In3Al2B3P8 (P222); PET-OMAD-S+D3(BJ) (machine-learned potential); volume 17.8 Å³ per atom
BiNaCs2 (No. 194); LDA; shear modulus (Hill average) 8.88 GPa; Young's modulus (Hill average) 22.51 GPa; elastic constant C11 28.11 GPa; elastic constant C12 10.54 GPa; elastic constant C13 10.09 GPa; elastic constant C33 27.76 GPa